DFT results

Within r²SCAN+U, triclinic Cs3NiO5Se [P-1] is found to have a heat of formation of -1.5 eV/atom. Within r²SCAN, cubic VRuSe [F-43m] is found to have a heat of formation of -0.2 eV/atom. Rb2AgTaS4 [Fddd] was studied in HSE06, where its heat of formation equals -1.2 eV/atom. Within r²SCAN+rVV10, tetragonal VKrF4 [P4/mbm] is found to have a heat of formation of -2.6 eV/atom. MnInAlTe4 [I-4] was studied in r²SCAN, where its heat of formation equals -0.5 eV/atom. Within r²SCAN+U, triclinic MoVCrO7 [P-1] is found to have a heat of formation of -2.2 eV/atom. Within HSEsol, cubic InBr [Pm-3m] is found to have a heat of formation of -0.6 eV/atom. In the lab, InBr (orthorhombic, Cmcm) shows a formation enthalpy of -176 kJ/mol. cubic Te [Pm-3m] was studied in PBE, where its heat of formation equals 0.0 eV/atom. Experimentally, Te (amorphous) has a formation enthalpy of 2.7 kcal/mol, or 0.117 eV/atom (298 K, relative to crystalline Te). tetragonal MnTa2B2 [P4/mbm] was studied in PBE, where its heat of formation equals -0.7 eV/atom. ThZnAsN [P4/nmm] was studied in r²SCAN+D4, where its heat of formation equals -1.4 eV/atom. Within PBE, EuIr2B2 [Fddd] is found to have a heat of formation of -0.7 eV/atom. Within PBE, monoclinic SnSe9 [C2] is found to have a heat of formation of 0.0 eV/atom.